{"formula": "NbSiC₂", "sg": "R3m, no. 160", "xc": "r²SCAN", "E_f [eV atom⁻¹]": 0.0}